Computed values

Compound  Symmetry  System  Method  Remark  Work function Φ [eV]  experimental value
ScVSi2  Pmn21  (100) surface, 7.2 Å film  HSE  -  3.92  -
Si$_3$C  No. 160  (11-20) surface, 8.2 Å slab  WC  -  4.61  -
HfIr3  Pm-3m  (111) surface, 4.5 Å film  GGA-PBEsol  -  4.64  -
Pt2Ni3Cu  -  (001) film, about 12 Å thick ({101} on the underlying tetragonal axes), with Pd for the outermost Ni  GGA-PBE  doubtful  5.25  -
osmium platinum oxide OsPtO$_4$  No. 65  (010) surface, 9.7 Å slab  RPBE  -  5.99  -
PtCuAl4  I422  (100) surface, 9.2 Å film  r²SCAN  -  4.27  -
zirconium nitride ZrN  No. 194  (10-10) surface, 8.2 Å slab  GGA-PBE  -  3.90  ZrN (Fm-3m): work function 3.9 eV
titanium cobalt germanide TiCo$_6$Ge$_6$  No. 191  (10-11) surface, 3.8 Å slab  r²SCAN  -  4.74  -
Ca-Bi compound CaBi$_2$  No. 63  (010) surface, 8.4 Å slab  LDA  -  3.57  -
Ta-W compound TaW  No. 65  (100) surface, 9.7 Å slab  GGA-PBEsol  -  4.09  -
IrO2  P42/mnm  (100) surface, 6.8 Å film  GGA-PBE  -  6.23  -
TiSe  Pnma  (010) surface, 3.4 Å film  GGA-PBEsol  -  4.05  -
MgZn4O5  C2/m  (100) surface, 4.3 Å film  GGA-PBEsol  -  5.06  -
tantalum tin selenide TaSnSe$_4$  No. 10  ultrathin sheet, 2-layer stack  LDA  -  5.54  -
GeGa2Te4  R3m  sheet, 2 layers  LDA  doubtful  5.04  -
niobium arsenide NbAs  No. 109  (110) surface, 4.9 Å slab  optB88-vdW  -  4.72  -
Fe2PtPd  Pmmm  (110) surface, 6.5 Å film  vdW-DF  -  4.85  -
iron nickel boride FeNiB$_2$  No. 38  (010) surface, 5.7 Å slab  GGA-PBEsol  -  4.81  -
ruthenium nickel silicide RuNiSi$_4$  No. 123  (101) surface, 12.7 Å slab  GGA-PBE  -  5.05  -
cobalt palladium silicide CoPdSi$_2$  No. 4  (001) surface, 4.6 Å slab  r²SCAN  -  4.74  -
Ni  Fm-3m  (001) surface, 3.5 Å film  GGA-PBEsol  -  5.13  work function 5.22 eV ((001) face)
YRu2Si2  I4/mmm  (100) surface, 4.1 Å film  GGA-PBE  -  4.34  -
PdTaNbSe6  Cm  sheet, 2 layers  PBE+D3(BJ)  -  5.16  -
magnesium germanide Mg$_5$Ge  No. 155  (10-10) surface, 4.7 Å slab  GGA-PBEsol  -  3.71  -
Mg-Bi compound MgBi  No. 187  (11-20) surface, 9.1 Å slab  PBE+D3(BJ)  -  3.65  -
corundum-type Ti2O3  R-3c  (0001) surface, 6.9 Å film  GGA-PBE  -  3.16  Ti2O3 (R-3c): work function 3.9 eV (single crystal, (10-12) face, UHV cleaved)
rutile MoO$_2$  -  (001) surface, 6.7 Å slab  rVV10  -  4.33  MoO2 (P21/c): work function 5.9 eV (photoemission spectroscopy)
LaTiGe2  Cmcm  (001) surface, 4.1 Å film  GGA-PBEsol  -  3.30  -
Ta-V compound TaV$_4$  -  thin (110)-oriented layer, slab thickness ca. 8 Å, Miller indices {321} in the underlying cubic lattice, Nb substitution at the outermost V positions  GGA-PBE  -  3.96  -
palladium germanide PdGe  -  thin (001)-oriented layer, approximately 10 Å thick, with Al on the outermost Ge sites  rVV10  -  4.24  -
Sb$_2$SeTe$_2$  No. 6  (010) surface, 6.3 Å slab  GGA-PBE  -  4.36  -
tungsten boride W$_2$B  No. 140  (101) surface, 7.2 Å slab  r²SCAN  -  4.29  -